DFT results

Crystal  Space group  Case  Theory  Remark  Result
a-InGaZnO (In:Ga:Zn = 2:1:1)  -  In atom (bonded to 5 O and 1 H; to 6 O without the defect; 2.18 Å from the defect) at an O vacancy holding one H (charge +1; as H on metal; the missing O was bonded to 3 In and 1 Zn; nearest metals In at 1.9 Å, In at 2.2 Å, In at 2.3 Å, Ga at 3.5 Å and Zn at 3.5 Å)  LAK on r²SCAN geometries  such values missed their lab check, which had only other elements; a learned potential made the glass; includes a lasting rearrangement of the glass  ¹¹⁵In NMR quadrupolar coupling parameter C_Q 115 MHz
gaseous TeBr  -  name: tellurium monobromide  ωB97X-D3(BJ)  -  net atomic charge of tellurium in the Hirshfeld scheme 0.09 e; net atomic charge of bromine in the Hirshfeld scheme -0.09 e; Hirshfeld spin population on the Te atom 0.89; Hirshfeld spin population on the Br atom 0.11
reaction TiCpCl* → TiCl* + (Cp)* on Si-terminated C54-TiSi2(111)  -  -  harmonic transition-state theory on RPBE//rev-vdW-DF2  the surface itself rearranges; the saddle is mainly another motion than the bond's breaking  log₁₀(k_−1/s⁻¹), reverse step, per site with θ = 1 for each reacting adsorbate, T = 300 °C 6.8
bare monoclinic HfO2(001)  -  ordered monolayer of the thiol C12H26S (R-SH → RS* + H*, R = dodecyl, H* on a surface anion), 3.79 molecules per nm², 1 per cell  BEEF-vdW on rev-vdW-DF2 geometries  not checked against measurements  SAM formation energy per molecule vs the unfunctionalized surface and gas-phase precursor (negative if exothermic) -1.68 eV
polar orthorhombic HfO2 whose cation sites are 6.25% Gd and 3.12% Ti, with 1.56% of the O sites vacant to compensate  -  no applied stress, one quasirandom Hf29Gd2TiO63 supercell, single-domain homogeneous reversal by way of the T phase (P4_2/nmc)  HSE06 on r²SCAN+rVV10 geometries  not checked against measurements; the tetragonal structure is distorted  energy barrier to polarisation reversal, ΔE_b 41.1 meV per formula unit
silicon carbide  F-43m, cubic  C recoil, 184-atom simulation box at 0 K, individual trajectory at recoil energy 27.1 eV, 4 bonded Si neighbours, impulse along [0.75 0.4 1] at 54° to the direction towards one of them, C atom 2.9 Å forward along the recoil axis and 1.0 Å off it  PBEsol on r²SCAN geometries  not checked against measurements; run without spin, though a magnetic state lies lower  stored energy of the relaxed damage 10.52 eV
wurtzite Al0.75Sc0.25N with In on 2.08% of the cation sites  -  stress-free, one quasi-random Al35Sc12InN48 cell, single domain  HSE06  not checked against measurements  stress-form piezoelectric constant (e33) 2.18 C/m2; stress-form piezoelectric constant (e31) -0.70 C/m2; stress-form piezoelectric constant (e15) -0.28 C/m2; piezoelectric stress constant e31,f of a clamped thin film -1.81 C/m2
Cl diffusion along the Σ5(310)[001] symmetric tilt GB in bcc Mo  -  -  PBEsol  the same calculation in r2SCAN missed its lab check  ΔE_seg (reference: most stable solute site in bulk Mo, negative = segregation favored) -1.55 eV